Formula; Case; Theory; Remark; Segregation energy from a substitutional site in bulk Mo (negative if bound) (most stable site) [eV]
F at the Σ17 (530)[001] symmetric tilt grain boundary in bcc Mo; one solute atom per 0.87 nm²; GGA-PBEsol; the same calculation in r2SCAN missed its lab check; -2.21